[optB88-vdW//rev-vdW-DF2] the reaction CO* → C* + O* on Al/Co-terminated CoAl(110) (remark: not checked against measurements): reaction energy for separately adsorbed reactants and products = 0.37 eV
[r2SCAN meta-GGA] wurtzite AlN with 33.3% Mg and 16.7% V on the cation sublattice, 0 GPa, Al₂₄Mg₁₆V₈N₄₈ quasirandom supercell, single configuration, one polar domain (remark: the same calculation in r2SCAN+rVV10 missed its lab check): piezoelectric strain constant d31 = -5.1 pm/V, piezoelectric strain constant d15 = -1.6 pm/V
[spin-polarized r²SCAN+rVV10 on geometries relaxed without spin] shorted SrMoO₃(001)/PbZr₀.₅Ti₀.₅O₃(001)/SrMoO₃(001) MFM stack (tetragonal P4mm ferroelectric, MoO₂ electrode termination), 17 cation planes thick, ending in PbO, ordered alloy, cubic perovskite SrMoO3 strained to fit the film, abrupt single-domain model (remark: the same calculation in HSE06 missed its lab check; sensitive to spin; carriers spilled into the film in r2SCAN+rVV10, so barriers and fields reflect a pinned band edge, not the interface): electron Schottky barrier height with polarization pointing away from the interface = 0.97 eV, electron Schottky barrier height with polarization pointing toward the interface = -0.44 eV, hole SBH at the interface on the tail side of the polarization vector = 1.85 eV, hole barrier Φ_h at the interface with positive bound polarization charge = 3.26 eV
[scalar-relativistic PBE0] an isolated pair of neutral Mo atoms, lowest electronic state found, relative to the separate atoms (remark: not checked against measurements): pair potential V(r) at r = 0.3 Å = 10523.9 eV, pair potential V(r) at r = 0.35 Å = 7155.3 eV, pair potential V(r) at r = 0.4 Å = 5079.5 eV, pair potential V(r) at r = 0.45 Å = 3560.0 eV, pair potential V(r) at r = 0.5 Å = 2562.1 eV, pair potential V(r) at r = 0.6 Å = 1440.9 eV
[transition-state theory on HSE06-D3(BJ)//r²SCAN+rVV10] amorphous Al2O3 with 7.2 OH per nm², GaCl3 adsorbed, 1.11 nm² cell, gas at 10 Pa (remark: not checked against measurements; includes a surface proton's move; one patch of a glass that a learned potential made; the slab has a lower form): log10 θ_mol,eq (fractional, non-reactive) at 250 °C = 0.0
[DD-PBE0 on r²SCAN+rVV10 geometries] a (001) superlattice of rutile TiO2 and ZrO2, 2 and 1 cation planes in turn, stress-free, space group C2/c (remark: not checked against measurements; the rutile cell can't hold a distortion that may lower it; its symmetry isn't settled): calculated band gap = 3.54 eV
[PBEsol ΔSCF on r²SCAN+rVV10 geometries] clean (1̄11)-oriented monoclinic ZrO₂ surface, O atom (bonded to C, and to Zr of the surface) of intact adsorbed HCOOH, surface coverage 0.75 nm⁻² (remark: its lab check passed, but had no case like this; at best metastable, as a reacted form is lower): O 1s BE (vs. E_vac of the adsorbate-free surface, one-point calibration to experiment) = 536.52 eV, O 1s binding energy shift relative to the substrate peak = 1.18 eV
[ωB97M-V//PBE0-D3(BJ)] the gas-phase reaction BBr3(NH3) → BBr3 + NH3 (remark: this method missed its lab check): bond dissociation enthalpy, ΔH_298 = 112.3 kJ/mol, reaction Gibbs energy, Δ_rG, at T = 298 K and p = 1 bar = 67 kJ/mol, reaction Gibbs energy, Δ_rG, at T = 500 K and p = 1 bar = 36 kJ/mol, reaction Gibbs energy, Δ_rG, at T = 700 K and p = 1 bar = 6 kJ/mol
[HSE06 hybrid DFT] rutile TiO₂ (space group P4₂/mnm, no. 136), aluminum incorporated on the titanium sublattice, charge 0, spin 1/2, about C1 symmetry, nucleus: O with 1 Al at 1.95 Å and 2 Ti at 2.16 to 2.17 Å, with the most spin: a_iso(¹⁷O) = -52.5 MHz, anisotropic ¹⁷O hyperfine coupling constant b (A∥ = a + 2b) = -131 MHz, quadrupolar coupling constant χ of oxygen-17 = -14.3 MHz, electric field gradient asymmetry parameter = 0.10, net unpaired spin inside the atomic Voronoi polyhedron = 0.883 electrons, s contribution to the site's PAW-sphere spin magnetisation = 0.013 electrons
[transition-state theory on rev-vdW-DF2//r²SCAN+rVV10] methylated amorphous SiO₂ with 2.8 Si-CH₃/nm² and 1.4 OH/nm² (model of SiOCH), reaction [C6H14Si]H* + RuO4 → [C6H14Si]ORuO2(OH)* at a full inhibitor layer of butyl(dimethylamino)dimethylsilane (bound by SiMe2(nBu)(NMe2) + H* → SiC6H15* + C2H7N; 0.7 per nm²), supercell area 1.45 nm², p_gas = 10 Pa (remark: not checked against measurements; one patch of a glass that a learned potential made; the slab may have a lower form; with estimated vibrations): lg(r_net / s⁻¹) per site, competing pathways excluded, T = 150 °C = -5.6, lg(r_net / s⁻¹) per site, competing pathways excluded, T = 250 °C = -4.7, lg(r_net / s⁻¹) per site, competing pathways excluded, T = 350 °C = -5.8
[scalar-relativistic ωB97M-V] free pair of neutral chromium and lead atoms, lowest-energy electronic solution found, vs. two non-interacting atoms (remark: not checked against measurements): pair potential V(r) at r = 0.7 Å = 785.2 eV, pair potential V(r) at r = 0.8 Å = 467.7 eV, pair potential V(r) at r = 0.9 Å = 292.9 eV
[a collision-limit estimate on CCSD(T)//PBE0-D3(BJ)] gas-phase reaction Te(OiPr)2 → Te(OiPr) + OiPr (remark: not checked against measurements): common logarithm of an upper bound on the high-pressure-limit rate constant in s⁻¹ at 200 °C = -7.4, common logarithm of an upper bound on the high-pressure-limit rate constant in s⁻¹ at 300 °C = -2.6, common logarithm of an upper bound on the high-pressure-limit rate constant in s⁻¹ at 400 °C = 0.8